Simulation summary

| formula | case | theory | remark | result |
|---|---|---|---|---|
| H-elimination step cyclo[C(CCH)CCHCHCH]* → cyclo[C(CCH)CCCHCH]* + H* on an Ir(211) slab | - | harmonic transition-state theory on r²SCAN+rVV10//rev-vdW-DF2 | the same calculation in rev-vdW-DF2 missed its lab check on barriers | log10(k_f/s⁻¹) at 200 °C -0.4; log10(k_f/s⁻¹) at 300 °C 2.2; log10(k_f/s⁻¹) at 400 °C 4.0; log10 of the site-normalized backward rate constant in s⁻¹ at unit coverages, 300 °C 5.6 |
| bcc W(100) roughened by a half-monolayer strip of its own atoms between two straight steps | steps about 12.7 Å apart, 80 Å² surface cell | DFT (r2SCAN) | not checked against measurements; the bare face reconstructs in this cell | k∥-conserving fraction of electron reflection 0.46; fraction of electron reflection that is interband 0.44 |
| clean TiN (100) facet | HfCl4 adsorbed on a full inhibitor layer of butylphosphonic acid (bound by BuPO3H2 → PC4H10O3* + ½ H2; 5.6 per nm²), less one molecule per cell,, 1.78 nm² cell | transition-state theory on r²SCAN+rVV10 | not checked against measurements; with estimated vibrations | Arrhenius activation energy E_a,des for desorption of the intact molecule, T = 250 °C 0.37 eV; log10(A_des / s⁻¹) for molecular desorption at 250 °C 16.5; decadic logarithm of the molecular desorption rate constant in s⁻¹ at 150 °C 12.0; decadic logarithm of the molecular desorption rate constant in s⁻¹ at 250 °C 12.9 |
| reaction 3 Ir(acac)3(g) + 5/2 Si2H6(g) → Ir3Si5(s) + 9/2 CH3CHCH2(g) + 9 CH2CO(g) + 9/2 C2H4(g) + 9/2 CO2(g) + 15/2 H2(g) | acac: acetylacetonate | optB88-vdW//rev-vdW-DF2 | this method missed its lab check, putting depositions too far uphill | ZPE-uncorrected reaction energy (electronic energies only) 9.93 eV; ΔG_rxn (200 °C, each gas at 1 bar) -10.13 eV; ΔG_rxn (300 °C, each gas at 1 bar) -13.87 eV; ΔG_rxn (400 °C, each gas at 1 bar) -17.57 eV |